Computed values

DD-r²SCANH with spin-orbit coupling gives HfLuPO<sub>2</sub> (P3m1) a calculated band gap of 1.66 eV. r²SCAN+rVV10, for the best-conducting or the mean polarisation predicts that CsCl-type HgLi (Pm-3m) has an energy of the lowest plasmon for the best-conducting or the mean polarisation of 5.99 eV. r²SCAN+rVV10 predicts that the TaSe<sub>3</sub> (20-1) surface (P2<sub>1</sub>/m) has a surface energy of 0.26 J/m². r²SCAN gives Al<sub>2</sub>Mg<sub>3</sub>CaNa<sub>2</sub>S<sub>8</sub> (P1) an energy of formation of -1.60 eV per atom. r²SCAN+rVV10 gives orthorhombic perovskite HfCaS<sub>3</sub> a shear modulus of 46 GPa and a Young's modulus of 115 GPa. r²SCAN predicts that Be<sub>3</sub>Co<sub>4</sub>Ti (P4/mmm) has a net moment of 0.00 μB per atom. DD-RSH-CAM with spin-orbit coupling predicts that WSi2N4 (P-6m2) has a calculated band gap of 3.05 eV. DD-RSH-CAM with spin-orbit coupling gives Ge<sub>3</sub>Si (Pmc2<sub>1</sub>) a calculated excess of the least direct gap over the band gap by DD-RSH-CAM of 0.03 eV.